First-principles data

Q: What does HSE06 give for Ca2Mg2CN4 (space group No. 194)?
A: The magnetic moment is 0.00 μB per atom.

Task: estimate the r2SCAN+U result for GaBiO3 (space group No. 161).
Answer: magnetic moment 0.00 μB per atom